Relaxed structures from a DFT study of P on O's site in MgZnO2 (Pmc21)

They can include metastable forms and reference structures, such as a clean host or a free molecule. Learned potentials proposed many of the starting structures, and made any amorphous part.

A periodic cell (Mg16O31PZn16, charge +1), relaxed in DD-RSH-CAM with forces of up to 0.11 eV/Å left:
64
Lattice="-6.5291 5.614 5.1527 -6.5291 5.614 -5.1527 -6.5291 -5.614 5.1527" pbc="T T T"
Mg -6.459 4.424 -2.589
Mg -9.774 4.667 -2.584
O -4.825 3.625 -1.99
O -8.162 3.699 -2.027
O -9.779 6.539 -1.998
Mg -9.692 0.878 -0.02
Mg -6.511 0.939 -0.025
Zn -8.127 3.74 -0.033
Zn -4.94 3.728 -0.001
Zn -11.424 3.921 0.011
Mg -9.793 6.585 -0.03
Zn -11.386 9.313 0.048
Mg -3.287 0.916 0.086
O -11.384 1.896 0.261
O -8.131 1.852 0.543
O -4.904 1.842 0.603
O -13.088 4.719 0.605
O -9.739 4.725 0.583
O -11.454 7.427 0.591
O -13.077 10.289 0.599
O -6.547 4.549 0.822
Zn -11.159 2.034 2.247
Mg -6.534 -0.919 2.546
Zn -8.063 1.889 2.522
Zn -14.709 7.428 2.537
Mg -9.81 -0.933 2.573
Zn -4.882 1.856 2.577
Zn -14.731 2.003 2.646
Mg -13.073 4.668 2.555
Mg -9.699 4.727 2.552
Zn -11.411 7.377 2.579
Mg -6.502 4.512 2.756
O -9.681 0.96 3.03
O -11.345 3.864 3.008
O -8.157 -1.775 3.219
O -4.903 -1.79 3.161
O -6.498 0.924 3.182
O -8.173 3.731 3.219
O -4.843 3.717 3.23
O -14.752 3.88 3.163
O -16.34 6.528 3.166
O -13.078 6.52 3.168
O -9.791 6.508 3.287
P -12.724 1.091 3.564
Mg -9.863 0.917 4.968
O -11.82 1.666 4.975
Zn -11.48 3.782 4.965
Mg -6.58 0.961 5.139
Zn -14.698 3.723 5.146
Mg -6.577 -4.687 5.172
Zn -8.195 -1.836 5.197
Zn -8.221 3.705 5.184
O -9.856 -0.882 5.722
O -8.269 1.814 5.705
O -13.051 4.665 5.722
O -8.166 -3.753 5.768
O -9.87 4.617 5.757
O -16.322 4.678 5.776
O -14.829 1.917 5.93
Mg -13.249 0.845 6.036
Mg -9.846 -0.917 7.686
Zn -14.863 2.002 7.887
O -13.073 0.913 8.165
Zn -11.405 1.935 8.338

A periodic cell (Mg16O31PZn16, net moment 1 μB), relaxed in DD-RSH-CAM with forces of up to 0.15 eV/Å left:
64
Lattice="-6.5291 5.614 5.1527 -6.5291 5.614 -5.1527 -6.5291 -5.614 5.1527" pbc="T T T"
Mg -6.513 4.266 -2.698
Mg -9.77 4.686 -2.567
O -8.194 3.645 -2.008
O -4.849 3.629 -2
O -9.881 6.558 -1.994
Mg -9.759 0.93 -0.016
Mg -6.531 0.936 -0.027
Mg -3.3 0.928 0.008
Mg -13.061 0.973 0.011
Zn -8.129 3.746 -0.014
Zn -4.934 3.745 -0.009
Zn -11.415 3.815 -0.02
Mg -9.768 6.58 -0.031
Zn -11.37 9.328 0.002
O -11.375 1.903 0.447
O -13.062 10.273 0.534
O -8.147 1.849 0.564
O -4.918 1.848 0.572
O -13.06 4.701 0.617
O -9.757 4.718 0.583
O -11.425 7.448 0.586
O -6.534 4.587 0.791
Zn -11.214 1.995 2.425
Zn -8.114 1.868 2.547
Zn -14.905 2.024 2.479
Mg -9.74 4.694 2.549
Mg -9.819 -0.924 2.59
Mg -6.531 -0.926 2.55
Zn -4.951 1.869 2.55
Mg -13.06 4.629 2.582
Zn -14.722 7.383 2.563
Zn -11.394 7.373 2.568
Mg -6.533 4.588 2.736
O -11.359 3.832 3.142
O -8.164 -1.791 3.171
O -4.897 -1.793 3.16
O -9.71 0.946 3.158
O -6.532 0.917 3.189
O -8.186 3.727 3.191
O -4.876 3.731 3.191
O -14.769 3.859 3.155
O -16.345 6.516 3.194
O -13.061 6.504 3.165
O -9.78 6.503 3.216
P -13.059 0.954 3.254
Zn -8.178 -1.805 5.142
Mg -6.537 0.945 5.15
Mg -9.837 0.967 5.119
Zn -14.698 3.738 5.148
Zn -11.431 3.729 5.135
Zn -8.222 3.714 5.156
O -8.211 -3.714 5.637
O -9.836 -0.897 5.733
O -8.177 1.833 5.736
O -13.062 4.689 5.734
Mg -13.087 0.902 5.797
O -11.412 1.885 5.838
O -16.326 4.7 5.78
O -9.805 4.689 5.778
O -14.748 1.901 5.864
Mg -9.857 -0.91 7.694
Zn -14.764 1.945 7.847
Zn -11.375 1.942 7.833
O -13.067 0.923 8.247

A periodic cell (Mg16O31PZn16, charge -1), relaxed in DD-RSH-CAM:
64
Lattice="-6.5291 5.614 5.1527 -6.5291 5.614 -5.1527 -6.5291 -5.614 5.1527" pbc="T T T"
Mg -6.533 4.302 -2.752
Mg -9.755 4.688 -2.562
O -8.199 3.614 -2.009
O -4.868 3.614 -2.009
O -9.903 6.559 -1.986
Mg -9.756 0.933 -0.005
Mg -6.533 0.93 -0.044
Mg -3.309 0.934 -0.006
Zn -11.407 3.813 -0.019
Zn -8.102 3.766 -0.021
Zn -4.964 3.767 -0.021
Mg -9.744 6.585 -0.027
Zn -11.359 9.309 -0.022
Mg -13.062 0.958 0.195
O -13.062 10.184 0.447
O -11.339 1.928 0.47
O -8.132 1.855 0.557
O -4.934 1.856 0.557
O -13.062 4.698 0.618
O -9.746 4.723 0.572
O -11.415 7.431 0.578
O -6.533 4.639 0.808
Zn -8.111 1.874 2.537
Zn -4.955 1.875 2.538
Zn -14.888 1.992 2.481
Zn -11.236 1.993 2.481
Mg -9.735 4.701 2.533
Mg -9.841 -0.926 2.591
Mg -6.533 -0.927 2.551
Mg -13.062 4.6 2.586
Zn -14.73 7.37 2.56
Zn -11.395 7.371 2.56
Mg -6.533 4.656 2.771
O -8.17 -1.782 3.164
O -4.897 -1.782 3.164
P -13.061 0.905 3.173
O -9.691 0.945 3.167
O -6.533 0.918 3.187
O -8.188 3.732 3.165
O -4.878 3.732 3.166
O -14.781 3.859 3.158
O -11.343 3.859 3.157
O -16.345 6.503 3.207
O -13.062 6.484 3.152
O -9.779 6.503 3.207
Zn -8.189 -1.8 5.134
Mg -6.533 0.94 5.148
Mg -9.851 0.971 5.125
Zn -14.694 3.719 5.147
Zn -11.43 3.719 5.147
Zn -8.236 3.696 5.13
O -8.256 -3.686 5.623
Mg -13.062 0.955 5.564
O -9.85 -0.89 5.725
O -8.181 1.817 5.73
O -13.062 4.692 5.735
O -16.325 4.695 5.778
O -9.8 4.695 5.778
O -14.743 1.906 5.906
O -11.381 1.906 5.907
Mg -9.86 -0.913 7.686
Zn -14.711 1.922 7.885
Zn -11.414 1.922 7.885
O -13.063 0.944 8.415

A periodic cell (Mg16O31PZn16, charge +1, net moment 2 μB), relaxed in DD-RSH-CAM:
64
Lattice="-6.5291 5.614 5.1527 -6.5291 5.614 -5.1527 -6.5291 -5.614 5.1527" pbc="T T T"
Mg -6.529 4.203 -2.739
Mg -9.764 4.688 -2.579
O -8.2 3.657 -2.007
O -4.859 3.655 -2.007
O -9.775 6.571 -2.004
Mg -9.769 0.927 -0.011
Mg -3.291 0.927 -0.01
Mg -6.53 0.953 -0.017
Zn -8.132 3.74 -0.007
Zn -4.929 3.74 -0.007
Zn -11.422 3.827 -0.031
Mg -9.756 6.577 -0.026
Zn -11.358 9.326 -0.007
O -11.41 1.894 0.468
O -13.059 10.28 0.519
O -8.163 1.846 0.578
O -4.897 1.846 0.578
O -13.059 4.709 0.612
O -9.763 4.712 0.58
O -11.413 7.45 0.579
O -6.53 4.572 0.791
Zn -14.917 2.097 2.392
Zn -11.197 2.098 2.39
Mg -6.53 -0.916 2.538
Mg -9.739 4.711 2.543
Mg -9.825 -0.927 2.574
Zn -8.137 1.853 2.552
Zn -4.922 1.853 2.552
Mg -13.06 4.679 2.575
Zn -14.729 7.389 2.563
Zn -11.389 7.388 2.563
Mg -6.53 4.535 2.734
O -9.814 0.956 3.148
O -14.744 3.856 3.141
O -11.375 3.854 3.141
O -8.166 -1.78 3.153
O -4.894 -1.78 3.153
O -6.53 0.926 3.183
O -8.204 3.713 3.186
O -4.857 3.713 3.186
O -16.347 6.521 3.199
O -13.059 6.539 3.169
O -9.771 6.521 3.199
P -13.061 0.913 3.347
Mg -6.531 -4.658 5.089
Zn -8.168 -1.787 5.121
Mg -9.833 0.963 5.127
Mg -6.53 0.954 5.146
Zn -14.683 3.746 5.142
Zn -11.436 3.746 5.143
Zn -8.231 3.712 5.146
O -8.18 -3.719 5.62
O -9.827 -0.902 5.732
O -8.176 1.836 5.732
O -13.059 4.701 5.728
O -14.709 1.887 5.818
O -11.408 1.888 5.818
O -16.316 4.694 5.77
O -9.803 4.695 5.77
Mg -13.058 0.889 5.965
Mg -9.851 -0.903 7.696
Zn -14.776 1.967 7.819
Zn -11.342 1.968 7.819
O -13.059 0.914 8.173

A periodic cell (Mg16O31PZn16, charge +3), relaxed in r2SCAN with forces of up to 0.29 eV/Å left:
64
Lattice="-6.5291 5.614 5.1527 -6.5291 5.614 -5.1527 -6.5291 -5.614 5.1527" pbc="T T T"
Mg -6.448 4.463 -2.525
O -4.83 3.575 -1.965
O -8.167 3.802 -1.958
O -9.783 6.519 -1.975
Zn -11.426 4.054 -0.134
Mg -9.795 0.905 -0.038
Mg -3.302 0.922 0.01
Zn -8.178 3.714 0.014
Zn -4.901 3.665 0.008
Mg -9.762 6.591 -0.011
Mg -6.567 0.981 0.05
O -11.491 1.954 0.143
Zn -11.424 9.294 0.087
O -8.248 1.829 0.647
O -13.097 4.71 0.619
O -9.767 4.719 0.585
O -11.422 7.41 0.605
O -4.906 1.803 0.652
O -6.534 4.532 0.716
O -13.05 10.323 0.661
Zn -11.756 2.497 1.969
Mg -6.555 -0.925 2.503
Mg -3.233 -0.936 2.521
Zn -14.986 2.042 2.451
Mg -9.731 4.719 2.544
Mg -9.782 -1.124 2.557
Zn -4.947 1.819 2.612
Zn -8.183 1.873 2.585
Mg -16.388 4.619 2.643
Mg -13.181 4.832 2.583
Zn -11.429 7.338 2.583
Zn -14.703 7.551 2.617
Mg -6.536 4.444 2.67
O -11.466 4.057 3.043
O -4.903 -1.764 3.062
O -16.346 6.528 3.093
O -8.111 -1.853 3.193
O -6.611 0.905 3.192
O -8.229 3.69 3.231
O -14.698 3.761 3.175
O -9.754 6.524 3.223
O -4.89 3.667 3.271
O -13.128 6.625 3.252
O -9.999 0.703 3.353
P -11.637 0.944 3.565
Mg -6.606 -4.747 5.017
Zn -11.453 3.875 4.995
O -11.554 1.719 5.05
Zn -8.166 -1.869 5.156
Mg -6.547 0.978 5.154
Zn -14.692 3.735 5.158
Zn -8.17 3.744 5.208
Mg -9.708 0.855 5.396
O -8.141 -3.797 5.726
O -9.827 4.648 5.725
O -13.07 4.683 5.705
O -9.81 -1.016 5.84
O -14.692 1.878 5.772
O -8.156 1.876 5.785
O -16.331 4.688 5.766
Mg -13.097 0.84 5.944
Zn -14.794 1.935 7.772
O -13.049 0.852 8.079
Zn -11.428 1.959 8.246

A periodic cell (Mg16O31PZn16, charge +2, atomic moments summing to 0.7 μB), relaxed in r2SCAN with forces of up to 0.18 eV/Å left:
64
Lattice="-6.5291 5.614 5.1527 -6.5291 5.614 -5.1527 -6.5291 -5.614 5.1527" pbc="T T T"
Mg -6.484 4.094 -3.041
O -8.175 3.646 -2.138
O -4.834 3.592 -2.125
O -9.842 6.547 -1.977
O -6.53 5.221 -0.281
Zn -8.239 3.733 -0.188
Zn -4.823 3.728 -0.185
Zn -11.212 9.27 -0.05
Mg -9.772 0.979 0.048
Mg -6.528 0.968 -0.007
Mg -9.774 6.591 -0.01
Mg -3.279 0.983 0.08
Zn -11.423 3.818 0.057
O -13.055 10.265 0.206
O -11.425 1.897 0.615
O -8.132 1.947 0.552
O -4.93 1.943 0.558
O -13.059 4.718 0.643
O -9.723 4.722 0.581
O -11.437 7.45 0.584
Zn -8.124 1.861 2.534
Zn -4.934 1.865 2.537
Mg -9.774 4.658 2.547
Mg -9.792 -0.946 2.576
Mg -6.528 -0.944 2.599
Mg -3.258 -0.933 2.571
Zn -11.291 1.926 2.583
Mg -13.064 4.635 2.6
Zn -14.711 7.337 2.564
Zn -11.388 7.302 2.561
Zn -14.776 1.942 2.671
O -8.205 3.713 3.134
O -4.86 3.722 3.13
O -4.885 -1.793 3.238
O -9.751 0.924 3.179
O -6.532 0.927 3.165
O -14.731 3.81 3.176
O -11.408 3.761 3.164
O -16.329 6.49 3.249
O -13.058 6.497 3.187
O -8.162 -1.793 3.256
Mg -6.533 4.613 3.297
O -9.783 6.461 3.278
P -13.067 0.494 3.432
Mg -6.535 0.948 5.127
Mg -9.822 0.977 5.147
Zn -8.364 3.666 5.114
Mg -6.532 -4.571 5.151
Zn -8.169 -1.814 5.23
Zn -14.673 3.79 5.159
Zn -11.451 3.786 5.155
O -9.867 -0.891 5.729
O -8.161 1.84 5.739
O -8.152 -3.725 5.821
O -16.302 4.739 5.779
O -13.059 4.723 5.782
O -9.823 4.73 5.777
O -14.811 1.977 5.903
O -11.346 1.959 5.869
Mg -13.083 1.162 6.07
Mg -9.826 -0.94 7.692
Zn -14.866 1.985 7.889
Zn -11.269 1.984 7.863
O -13.064 0.951 8.16
